| Compound | Space group | Theory | Relative increase in electrical resistivity with temperature at room temperature [% per K] | ρ(77 K) [μΩ·cm] | ρ_wire (8 nm, 300 K, best of three axes) [μΩ·cm] | Current-weighted electron mean free path at room temperature [nm] | Drude momentum relaxation time at room temperature [fs] | Electronic thermal conductivity from the Wiedemann–Franz law at room temperature [W/m·K] |
|---|---|---|---|---|---|---|---|---|
| TaW | Pm-3m | PBEsol + SOC | 0.36 | 0.89 | 15 | 12 | 13 | 120 |
| tetragonal Sr7Bi3O2 | I4/mmm, #139 | PBEsol + SOC | 0.35 | 18 | 110 | 6.3 | 15 | 8.3 |
| rhombohedral CsGa7 | R-3m, #166 | r²SCAN | 0.35 | 20 | 110 | 10 | 7.3 | 7.3 |
| tetragonal La5BiTe4 | I4/mmm, #139 | PBEsol + SOC | 0.34 | 5.7 | 43 | 6.9 | 11 | 27 |
| cubic ScAu2In | Fm-3m, #225 | r²SCAN | 0.34 | 5.1 | 33 | 5.3 | 5.7 | 32 |
| monoclinic Pd7Ga3 | C2/m, #12 | r²SCAN | 0.35 | 3.8 | 26 | 10 | 17 | 37 |
| tetragonal BaIr2B2 | I4/mmm, #139 | PBEsol + SOC | 0.42 | 3.1 | 43 | 12 | 19 | 29 |
| HfTe4 | P4/mcc | PBEsol + SOC | 0.34 | 13 | 80 | 8.0 | 15 | 11 |
| ZrNbB4 | P6/mmm | r²SCAN | 0.49 | 0.41 | 16 | 15 | 15 | 110 |
| Ti3SiC2 | P63/mmc | r²SCAN | 0.44 | 1.7 | 33 | 9.1 | 14 | 39 |
| orthorhombic Y8Si11 | Imm2, #44 | r²SCAN | 0.38 | 7.1 | 49 | 5.6 | 12 | 13 |
| antiperovskite Y3SnC | - | PBEsol + SOC | 0.38 | 4.2 | 62 | 8.2 | 18 | 26 |
| orthorhombic Ca2NiPt2 | Immm, #71 | r²SCAN | 0.35 | 2.6 | 25 | 18 | 29 | 51 |
| orthorhombic Sc2Pt | Pnma, #62 | PBEsol + SOC | 0.36 | 29 | 140 | 1.7 | 8.8 | 4.5 |
| tetragonal LaRu2Al2B | P4/mmm, #123 | r²SCAN | 0.38 | 3.8 | 35 | 9.1 | 18 | 26 |
| orthorhombic TmNiGe3 | Cmmm, #65 | r²SCAN | 0.35 | 5.7 | 36 | 7.6 | 8.9 | 24 |